Computed values

When an O vacancy with added Cl near the interface of orthorhombic HfO2(100) on amorphous SiO2 (0.3 Å into the orthorhombic HfO2 from interface 1) is calculated with HISS (remark: one site in one model; the passivant doesn't stay bonded at the defect; its depth differs with its charge; not checked against measurements), the binding energy (positive if bound) relative to a free Cl atom (Fermi level at the VBM of orthorhombic HfO2) is 2.92 eV.
We ran HSE06 on a Si dangling bond (backed by two Si and one Ge) with added Cl near the interface of SiO2 on Si0.5Ge0.5(001) strained to Si (0.8 Å into the Si0.5Ge0.5 from interface 2) (remark: one site in one model; the site was built around H, so may be tight; a lower structure may be missing; not checked against measurements) and found that its binding energy (positive if bound) relative to a free Cl atom (charge 0 before and after) is 3.29 eV, its binding energy (positive if bound) relative to a free Cl atom (Fermi level at the VBM of Si0.5Ge0.5) is 3.29 eV, its binding energy (positive if bound) relative to a free Cl atom (Fermi level at mid-gap of Si0.5Ge0.5) is 3.29 eV and its binding energy (positive if bound) relative to a free Cl atom (Fermi level at the CBM of Si0.5Ge0.5) is 2.96 eV.
When the oxygen-vacancy–chlorine complex near the interface of amorphous-HfO2-capped monolayer WSe2 (d_int = 2.0 Å (in a-HfO2, from interface #1)) is calculated with r2SCAN+rVV10 (remark: one site in one model; the defect moves or rebonds away from this site; includes a wider rearrangement of the stack; a lower structure may be missing; not checked against measurements), the binding energy (positive if bound) relative to a free Cl atom (Fermi level at the VBM of monolayer WSe2) is 4.06 eV, the binding energy (positive if bound) relative to a free Cl atom (Fermi level at mid-gap of monolayer WSe2) is 4.76 eV and the binding energy (positive if bound) relative to a free Cl atom (Fermi level at the CBM of monolayer WSe2) is 5.47 eV.